First-principles data

| Formula | Symmetry | Functional | Result |
|---|---|---|---|
| Ca3Y3Ge4 | Amm2 | DFT-r2SCAN | resistivity times mean free path along worst axis 111 ×10⁻¹⁶ Ω m² |
| PdPtZr | Cmcm | DFT-r2SCAN | states at the Fermi level 0.51 per eV per atom |